First-principles data

## isolated Ba⁰–Pb⁰ atom pair, most stable electronic state found
scalar-relativistic r²SCAN results
E(HOMO) at a distance of 0.9 Å: -2.99 eV
E(HOMO) at a distance of 1 Å: -3.14 eV
E(HOMO) at a distance of 1.1 Å: -3.48 eV
E(HOMO) at a distance of 1.2 Å: -3.67 eV
E(HOMO) at a distance of 1.3 Å: -3.74 eV
E(HOMO) at a distance of 1.4 Å: -3.72 eV

## gaseous Y(MeCp)2, name: bis(methylcyclopentadienyl)yttrium
r²SCAN-D4//ωB97X-D3(BJ) results
remark: not checked against measurements
vertical ionization energy: 4.68 eV
adiabatic ionization energy: 4.65 eV
vertical EA: 0.35 eV
adiabatic EA: 0.43 eV
anion vertical detachment energy: 0.45 eV

## reaction Ru(MeCp)2(g) + 5 H2(g) → Ru(s) + 6 C2H4(g)
optB88-vdW//rev-vdW-DF2 results
remark: this method missed its lab check, putting depositions too far uphill
ZPE-uncorrected reaction energy (electronic energies only): 1.01 eV
thermodynamic driving force as ΔG of reaction at 200 °C, each gas at 1 bar: 0.62 eV
thermodynamic driving force as ΔG of reaction at 300 °C, each gas at 1 bar: 0.41 eV
thermodynamic driving force as ΔG of reaction at 400 °C, each gas at 1 bar: 0.23 eV

## cubic Al (aluminum) (Fm-3m, cubic), fully relaxed (110)[1-10] shear deformation
r2SCAN meta-GGA results
remark: not checked against measurements; in r2SCAN an instability sets in before the peak
engineering shear strain at peak shear stress: 20 %

## Ta in place of one Co atom 0.1 Å below the Co/Si-terminated CoSi(100) surface
r²SCAN+rVV10 on rescaled rev-vdW-DF2 geometries results
remark: the same calculation in rev-vdW-DF2 missed its lab check on pure metals; the slab may have a lower magnetic state
E_seg (vs. equivalent site 4.3 Å deep, negative when this site is preferred): -1.41 eV

## SiC (F-43m), twin lamella three spacings thick on (111), both faces together, repeated every 53 Å
r2SCAN meta-GGA results
remark: not checked against measurements; a shift away from the gap comes only from the repetition; not converged with the faults' spacing
calculated band-gap shrinkage: 0.014 eV
ΔE_VBM (E_VBM minus that of the perfect crystal): 0.052 eV
conduction band offset relative to the perfect crystal (positive upward): 0.038 eV

## tetragonal WSi2 (tungsten disilicide) (I4/mmm, tetragonal), isolated 1.17 nm thick (001) slab, 9 atomic layers, Si termination top and bottom, bulk-truncated d_12(Si–W) = 1.29 Å
RPBE on rescaled r²SCAN geometries results
remark: this method missed its lab check on elements' work functions
WF: 4.42 eV

## the aqueous reaction HF + Si(OH)3(NHSiH3) → SiH3(NH2) + SiF(OH)3, undissociated molecules at 1 mol/L in pure water, no explicit solvent
DLPNO-CCSD(T)/CBS//B3LYP-D4 plus ωB97M-V/SMD solvation results
remark: checked against only a few measurements; the continuum hydrates HF too weakly
reaction free energy at 25 °C: -71.5 kJ mol⁻¹

## amorphous Si2N2O with 1.7 NH2, 3.4 OH and 3.4 NH per nm², F atom (in C5HF6O2, which has no bond to the surface; bonded to C; one of 6 alike) of reacted hexafluoroacetylacetone (enol) (split into C5HF6O2 (with no bond to the surface) and H (on N)), adsorbed at an areal density of 0.85/nm²
PBEsol ΔSCF on r²SCAN+rVV10 geometries results
remark: not checked against measurements; one small patch, and a learned potential made the glass; the surface is metastable, as it has a lower form; other products may be lower
core-level shift (CLS) of F 1s with respect to F bound to C and 1.34 Å from its heavy neighbour in the free hexafluoroacetylacetone molecule: -2.12 eV

## Mo(110) slab with a p(2×1) array of O adatoms in threefold-coordinated hollows (½ monolayer), surface Mo atom (bonded to H, O and 10 Mo, and to As of the adsorbate; 1.1 Å below the adsorbate-free surface's top heavy atom; one of 2 alike) beside reacted AsH3 (split into AsH (on Mo) and 2 × H (on Mo)), adsorbed at an areal density of 0.89/nm²
RPBE ΔSCF on r²SCAN+rVV10 geometries results
remark: its lab check passed, but had no case like this; other products may be lower
Mo 3d5/2 core-level binding energy (CLBE, Fermi-level reference, aligned to one measured peak): 228.02 eV
Mo 3d5/2 binding energy shift relative to the substrate peak: 0.13 eV

## NiSi (Pmmn), axes a < b < c
RPBE + Boltzmann transport with electron-phonon scattering results
remark: the same calculation in r2SCAN missed its lab check on Hall coefficients for a constant mean free path
ordinary Hall coefficient R_0 at 295 K in a weak field parallel to a (negative for electron-like carriers): 1.05 ×10⁻¹⁰ m³/C
weak-field ordinary Hall coefficient at 295 K with the magnetic field along the b axis: -1.65 ×10⁻¹⁰ m³/C
initial slope dρ_H/dB of the ordinary Hall resistivity at 295 K for B ∥ c (negative if electron-like): 1.21 ×10⁻¹⁰ m³/C
direction-averaged ordinary low-field Hall coefficient R_H at 295 K (negative for electrons): 0.201 ×10⁻¹⁰ m³/C
phonon-limited Hall mobility at 295 K from direction-averaged transport coefficients: 1.9 cm² V⁻¹ s⁻¹

## m-hafnia, (V_O + F_O) complex, on O bonded to 4 Hf at 2.20 Å on average and O bonded to 3 Hf at 2.08 Å on average, magnetization 0 μB per cell at charge -1 and 1 μB per cell at charge -2
r2SCAN meta-GGA results
remark: one charge would lose its carrier to a band; this method missed its lab check
ε(-2/-1) − E_v: 4.71 eV
E_c − ε(-2/-1): -0.13 eV

## α-cristobalite SiO2(101) with 4.9 single silanols per nm², surface O atom (bonded to Si, and to Ru of the adsorbate; 0.5 Å below the adsorbate-free surface's top heavy atom) beside the adsorbed product of the step O-Ru(C5H5)(CO)2* + H2O → O-Ru(OH)(CO)2* + CpH (earlier: RuCpEt(CO)2 binds at O-H and loses Et as C2H6), coverage 0.61 per nm²
HSE06 ΔSCF on r²SCAN+rVV10 geometries results
remark: its lab check passed, but had no case like this; the product may have lower forms
E_B(O 1s) (adsorbate-free surface E_vac = 0, calibrated to one experimental line): 536.31 eV
O 1s binding energy shift relative to the substrate peak: -1.64 eV

## wurtzite AlN (P63mc), interstitial Ni
DD-RSH-CAM results
remark: a lower state may be missing; this method missed its lab check on levels
ZPL position for hole capture by a center of charge +1: 3.25 eV
Franck-Condon shift d_FC for capture of a hole by a center of charge +1: 1.06 eV
average phonon energy for hole capture in charge state +1: 79 meV
lower bound on the HR factor for hole capture at charge +1: 13.4
classical hole capture barrier (q = +1): 1.14 eV
luminescence band maximum for radiative capture of a hole by the defect with charge +1: 2.19 eV

## β-Si3N4(0001) with 6.0 NH2 and 6.0 NH per nm², surface N atom (bonded to H and Si, and to Hf of the adsorbate; donating an H bond to N; 0.1 Å above the adsorbate-free surface's top heavy atom) beside the adsorbed product of the step N-H* + HfCp(NMe2)3 → N-Hf(C5H5)(NMe2)2* + HNMe2, coverage 0.67 per nm²
HSE06 ΔSCF on r²SCAN+rVV10 geometries results
remark: its lab check passed, but had no case like this; the product may have lower forms
E_B(N 1s) (adsorbate-free surface E_vac = 0, calibrated to one experimental line): 400.61 eV
N 1s binding energy shift relative to the substrate peak: 0.17 eV

## 4H-SiC substrate with its polar faces covered by nitrided SiO2, Si atom (bonded to 1 O at 1.62 Å, 2 N at 1.75 to 1.76 Å and 1 Si at 2.32 Å; 1.4 Å from the defect's centre; 2.0 Å into the amorphous SiO2 from the interface at the Si face (0001) of 4H-SiC) at an O vacancy (charge 0; 3.0 Å into the amorphous SiO2 from the interface at the Si face (0001) of 4H-SiC) in a stack
HSE06 ΔSCF results
remark: atoms' shifts narrowly missed their lab check; one small model of the interface; the frozen core made Si's shifts 12% too large in test molecules
Si 2p core-level shift (CLS) referenced to the same atom in the defect-free cell: -0.88 eV

## N-substituted m-phase Hf0.5Zr0.5O2 (P21/c) with an anion-site N fraction of 9.38% and a compensating O-vacancy fraction of 4.69%, fully relaxed Hf16Zr16O55N6 supercell, one special quasi-random structure
r²SCAN+rVV10 results
remark: not checked against measurements; a more distorted form of the stress-free polar phase is lower
energy relative to the polar o-phase (Pca2_1): -58.3 meV per formula unit

## pristine RuAl(110), Co atom (in C10H8Co; bonded to 10 C, and to Ru of the surface) of reacted CoCp2 (split into C10H8Co (on Ru) and 2 × H (on Ru)), adsorbed at an areal density of 1.00/nm²
PBEsol ΔSCF on r²SCAN+rVV10 geometries results
remark: its lab check passed, but had no case like this; its calibration, in a metal, may not carry over; other products may be lower; less sure for a transition metal in a compound
Co 2p3/2 core-level binding energy (CLBE, Fermi-level reference, aligned to one measured peak): 779.29 eV

## a shorted capacitor of polar (Pca21) Hf0.5Zr0.5O2 (001) between W(110) electrodes, 8 cation planes thick, ordered alloy, bcc W strained to fit the film, abrupt single-domain model, polarization counted from cubic fluorite, with 1/2 N added for each outermost cation at its top interface, polarized away from the top interface
LDA on r²SCAN+rVV10 geometries results
remark: not checked against measurements
top-contact Schottky barrier for electrons minus that of the stoichiometric contact: 0.17 eV

## cubic C (carbon) (Fd-3m, cubic), fully relaxed (110)[001] shear deformation
r2SCAN meta-GGA results
minimum phonon frequency over q-points commensurate with a small supercell at a shear strain of 17.5% (excluding acoustic modes at Γ, imaginary given as negative): 15.06 THz

## gaseous Al(CH3CH(CH2)CH3)2(N(CH3)2), 10 Pa diluted in 100 Pa N2
unimolecular rate theory on PBE0-D3(BJ) results
remark: the same calculation in ωB97M-V missed its lab check on main-group rates
log10 of the summed rate of all one-step unimolecular decomposition pathways in s⁻¹ at 100 °C: -5.0
log10 of the summed rate of all one-step unimolecular decomposition pathways in s⁻¹ at 200 °C: -1.1
log10 of the summed rate of all one-step unimolecular decomposition pathways in s⁻¹ at 300 °C: 1.4
log10 of the summed rate of all one-step unimolecular decomposition pathways in s⁻¹ at 400 °C: 3.2
decomposition temperature at a total one-step unimolecular rate of 0.01 s⁻¹: 175 °C

## In2O3 (amorphous), O atom (of a hydroxyl; neighbours In at 2.14 Å (which has 5 O), In at 2.25 Å (6 O); H at 0.989 Å; 0.99 Å from the defect) at interstitial H (charge +1; as a hydroxyl; nearest metals In at 2.7 Å, In at 2.7 Å, In at 2.8 Å, In at 3.1 Å and In at 3.3 Å), broadening = 1 eV, energy calibrated to expt. ZnO peak
r²SCAN with a full core hole results
remark: not checked against measurements; a learned potential made the glass; includes a lasting rearrangement of the glass
O K-edge σ_abs at peak 1 of 2: 0.74 Mb
O K-edge XANES peak height (absolute cross section, 2nd of 2 peaks): 1.47 Mb

## dissociation of adsorbed CH3CH2O into adsorbed CH3CHO and H on Cu(111)
rev-vdW-DF2 results
C-H separation at the saddle point for the dissociating bond: 1.73 Å
magnitude of the TS imaginary frequency with the slab atoms held fixed: 677 cm⁻¹
net adsorbate charge at the transition state from Bader analysis: -0.48 e
E_ZPE(TS) − E_ZPE(IS): -0.21 eV

## Al/W(110) (single adatom)
r²SCAN+rVV10 results
nearest-neighbour distance to W at the saddle point for the most facile hop: 2.56 Å
adatom z coordinate at the saddle point of the easiest hop, with the clean surface's topmost atom at z = 0: 2.09 Å
Bader charge in the transition state (TS) of the easiest hop: 0.76 e
adatom local spin magnetic moment, magnitude, by Hirshfeld analysis at the saddle of the minimum-barrier hop: 0.00 μ_B

## cyclo[CCHCHCHCH] adsorbed on N-terminated ε-TaN(10-11)
rev-vdW-DF2 results
remark: this method missed its lab check
ΔE_form (ref. CH4(g) and H2(g)): 3.84 eV

## F on O's site in amorphous In-Ga-Zn oxide (In:Ga:Zn = 2:3:1), mean over sites
HISS results
remark: a learned potential made the glass; not checked against measurements; some of its traps are shallow in r2SCAN, and may ionise in a larger cell
E_c − ε(-1/+1): -0.39 eV

## Ti(N(CH3)2)2Cl2 adsorbed on Al-terminated γ-TiAl(110)
rev-vdW-DF2 results
remark: this method missed its lab check
chemisorption or physisorption energy (negative if bound): -2.32 eV
formation energy referenced to solid Ti and gas-phase CH4, NH3, HCl and H2: -2.28 eV

## CH2CCH2 dissociation into CH2C and CH2 on the Ni-terminated (100) surface of δ-Ni2Si (lattice axes b < a < c)
harmonic transition-state theory on rev-vdW-DF2 results
remark: this method missed its lab check on barriers
log10 of the rate constant of the forward reaction in s⁻¹ at 200 °C: 2.2
log10 of the rate constant of the forward reaction in s⁻¹ at 300 °C: 4.0
log10 of the rate constant of the forward reaction in s⁻¹ at 400 °C: 5.2
log10 of the reverse rate coefficient in s⁻¹ per surface site at 300 °C, for unit coverages of the reacting species: 7.1
log10 of the reactive sticking coefficient at 300 °C: 0.0

## gas-phase reaction GeCl2(NMe2)2 → GeCl(NMe2)2 + Cl
PBE0-D3(BJ) results
bond-breaking enthalpy at 298 K: 387.8 kJ mol⁻¹
reaction entropy at 298 K and 1 bar: 148 J/(mol K)

## gaseous tetrakis(diethylamido)titanium (Ti(NEt2)4), C atom (bonded to 2 H, N and C; one of 8 alike), molecule in isolation
r²SCAN+rVV10 results
smallest bond length d(C–H): 1.09 Å
maximum bond distance r_max(C–H): 1.10 Å
d(C–N): 1.45 Å
r(C-C): 1.53 Å

## water-induced Si–Si bond scission in the Si(OH)F2-SiH3 cluster model of silicon in aqueous solution, microsolvated by 3 additional waters, in pure water, associative channel
DLPNO-CCSD(T)/CBS//B3LYP-D4 plus ωB97M-V/SMD solvation results
remark: this method missed its lab check
Gibbs free energy of activation ΔG‡ at 25 °C for the greatest climb from the reactants or any previously reached minimum: 107.8 kJ mol⁻¹
log10 of the per-bond transition state theory rate in s⁻¹ at 25 °C in pure H2O: -6.1

## Al0.67Sc0.33N, layered hexagonal, buckling suppressed by constraint, Y dopant on 8.33% of cation sites, wz (0001) in-plane lattice, ε_∥ = +1%, 1 SQS, Al28Sc16Y4N48
DFT (PBEsol) results
remark: not checked against measurements
a-axis length: 3.367 Å
c lattice parameter: 4.495 Å